r2SCAN+rVV10 run on clean W(110) surface, reaction HfCp(NMe2)3 → C11H22HfN3* + H* (by C-H scission; HfCp(NMe2)3 = (cyclopentadienyl)tris(dimethylamido)hafnium) at a full inhibitor layer of acetylacetone (enol) (bound by Hacac → C5H7O2* + ½ H2; 2.7 per nm²), less one molecule per cell,, cell footprint 1.48 nm² finished: Bader net atomic charge of the reacting W at the saddle point = 0.48 e, Bader net atomic charge of the reacting C at the saddle point = -0.53 e, Bader net atomic charge of the reacting H at the saddle point = -0.07 e